Calculated properties

At the r²SCAN level, CsRbS2 (Imm2) shows a G_VRH of 4.20 GPa, a Hill-averaged Young's modulus of 11.47 GPa, a Voigt-Reuss-Hill Poisson ratio ν_VRH of 0.366, a polycrystalline longitudinal elastic wave velocity vl of 2.618 km s⁻¹, a polycrystalline transverse sound velocity of 1.205 km s⁻¹ and an elastic Debye temperature θD of 117.7 K.

At the rev-vdW-DF2 level, GeBiTe3 (P-31m) shows a G_VRH of 12.68 GPa, a Hill-averaged Young's modulus of 31.96 GPa, an elastic tensor component C11 of 56.44 GPa, an elastic tensor component C12 of 17.98 GPa, an elastic tensor component C13 of 12.24 GPa and an elastic tensor component C33 of 23.22 GPa.

According to MACE-MPA-0 (machine-learned potential), Ta2Te5Se3 (Pm) has a G_VRH of 24.12 GPa, a Hill-averaged Young's modulus of 58.62 GPa, an ω_max(Γ) of the simulation cell of 183.1 cm^-1, a TaTe4–TaSe4 mixing energy (P4/mcc endmembers as reference) of 16.82 meV/atom, a Voigt-Reuss-Hill Poisson ratio ν_VRH of 0.215 and a polycrystalline longitudinal elastic wave velocity vl of 2.970 km s⁻¹.

At the PET-OMAD-S (machine-learned potential) level, LiCd2La3Pd3 (Amm2) shows a G_VRH of 22.28 GPa, a Hill-averaged Young's modulus of 60.08 GPa, an ω_max(Γ) of the simulation cell of 314.4 cm^-1, a LiLaPd–CdLaPd mixing energy (P-62m endmembers as reference) of -8.098 meV/atom, a Voigt-Reuss-Hill Poisson ratio ν_VRH of 0.348 and a polycrystalline longitudinal elastic wave velocity vl of 3.483 km s⁻¹.

At the PET-MAD-S 1.6 (machine-learned potential) level, Ag2BiSbF8 (I4/mmm) shows a G_VRH of 31.20 GPa, a Hill-averaged Young's modulus of 83.22 GPa, an ω_max(Γ) of the simulation cell of 417.6 cm^-1, a Voigt-Reuss-Hill Poisson ratio ν_VRH of 0.334, a polycrystalline longitudinal elastic wave velocity vl of 4.386 km s⁻¹ and a polycrystalline transverse sound velocity of 2.192 km s⁻¹.

According to MEAM (force field), MnNi5 (Cmmm) has a G_VRH of 78.49 GPa, a Hill-averaged Young's modulus of 205.7 GPa, a Voigt-Reuss-Hill Poisson ratio ν_VRH of 0.310, a polycrystalline longitudinal elastic wave velocity vl of 5.752 km s⁻¹, a polycrystalline transverse sound velocity of 3.015 km s⁻¹ and an elastic Debye temperature θD of 449.2 K.

At the optPBE-vdW level, V2Al3 (C2/m) shows a G_VRH of 82.13 GPa, a Hill-averaged Young's modulus of 202.1 GPa and a Voigt-Reuss-Hill Poisson ratio ν_VRH of 0.230.

According to PET-OMAD-S (machine-learned potential), LaY5As6 (C2/m) has a G_VRH of 41.29 GPa, a Hill-averaged Young's modulus of 103.8 GPa, an ω_max(Γ) of the simulation cell of 196.6 cm^-1, a Voigt-Reuss-Hill Poisson ratio ν_VRH of 0.257, a polycrystalline longitudinal elastic wave velocity vl of 4.657 km s⁻¹ and a polycrystalline transverse sound velocity of 2.665 km s⁻¹.

According to r²SCAN, K3Ag3SbAs (R3m) has a G_VRH of 10.85 GPa, a Hill-averaged Young's modulus of 28.26 GPa, a K3Ag3Sb2–K3Ag3As2 mixing energy (R-3m endmembers as reference) of 4.172 meV/atom, a Voigt-Reuss-Hill Poisson ratio ν_VRH of 0.303, a polycrystalline longitudinal elastic wave velocity vl of 2.918 km s⁻¹ and a polycrystalline transverse sound velocity of 1.552 km s⁻¹.

At the r²SCAN level, CuCd2InS4 (I-42m) shows a G_VRH of 21.08 GPa, a Hill-averaged Young's modulus of 57.22 GPa, an elastic tensor component C11 of 80.91 GPa, an elastic tensor component C12 of 58.11 GPa, an elastic tensor component C13 of 59.20 GPa and an elastic tensor component C33 of 85.88 GPa.

At the r²SCAN level, ScAsO4 (Cmcm) shows a G_VRH of 51.20 GPa, a Hill-averaged Young's modulus of 128.2 GPa, a Voigt-Reuss-Hill Poisson ratio ν_VRH of 0.252, a polycrystalline longitudinal elastic wave velocity vl of 6.239 km s⁻¹, a polycrystalline transverse sound velocity of 3.593 km s⁻¹ and an elastic Debye temperature θD of 507.4 K.

At the GGA-PBEsol level, CdSn3Se4 (R-3m) shows a G_VRH of 24.95 GPa, a Hill-averaged Young's modulus of 65.68 GPa, an elastic tensor component C11 of 93.95 GPa, an elastic tensor component C12 of 41.72 GPa, an elastic tensor component C13 of 46.53 GPa and an elastic tensor component C33 of 79.66 GPa.

According to MACE-MPA-0 (machine-learned potential), VCu7Ru (Imm2) has a G_VRH of 52.03 GPa, a Hill-averaged Young's modulus of 139.4 GPa, an ω_max(Γ) of the simulation cell of 254.3 cm^-1, a VRu8–VCu8 mixing energy (I4/mmm endmembers as reference) of 30.35 meV/atom, a Voigt-Reuss-Hill Poisson ratio ν_VRH of 0.339 and a polycrystalline longitudinal elastic wave velocity vl of 4.929 km s⁻¹.

According to MACE-MPA-0 (machine-learned potential), Ti6VRh5 (Cmmm) has a G_VRH of 55.09 GPa, a Hill-averaged Young's modulus of 149.9 GPa, a Voigt-Reuss-Hill Poisson ratio ν_VRH of 0.360, a polycrystalline longitudinal elastic wave velocity vl of 5.640 km s⁻¹, a polycrystalline transverse sound velocity of 2.634 km s⁻¹ and an elastic Debye temperature θD of 359.1 K.

According to PET-OMat-S (machine-learned potential), Ru2Ni2Cu (I4/mmm) has a G_VRH of 110.0 GPa, a Hill-averaged Young's modulus of 281.6 GPa, an elastic tensor component C11 of 395.8 GPa, an elastic tensor component C12 of 97.23 GPa, an elastic tensor component C13 of 168.4 GPa and an elastic tensor component C33 of 270.8 GPa.

At the SevenNet-l3i5 (machine-learned potential) level, Zr5TiGa2C2 (Amm2) shows a G_VRH of 46.42 GPa, a Hill-averaged Young's modulus of 123.3 GPa, an ω_max(Γ) of the simulation cell of 530.5 cm^-1, a Ti3GaC–Zr3GaC mixing energy (Cmcm endmembers as reference) of 4.347 meV/atom, a Voigt-Reuss-Hill Poisson ratio ν_VRH of 0.328 and a polycrystalline longitudinal elastic wave velocity vl of 5.341 km s⁻¹.